{"compound": "HCOOH(ads) → COOH(ads) + H(ads) on Ru(0001) at a PF3 precoverage of 2.9 nm⁻²", "system": "simulation cell of 1.02 nm² in the surface plane", "method": "r2SCAN+rVV10//rev-vdW-DF2", "remark": "the same calculation in rev-vdW-DF2 missed its lab check on clean surfaces' barriers; any barrier to entering the layer is left out", "ETS − E(gas-phase reactant) [eV]": -0.92}
{"compound": "H2O2(ads) → OOH(ads) + H(ads) on Mo(110) at a C6H6 precoverage of 1.7 nm⁻²", "system": "simulation cell of 1.75 nm² in the surface plane", "method": "rev-vdW-DF2", "remark": "this method missed its lab check on clean surfaces' barriers; only an estimate, as no saddle converged; a reactant or product has no intact minimum", "ETS − E(gas-phase reactant) [eV]": -0.66}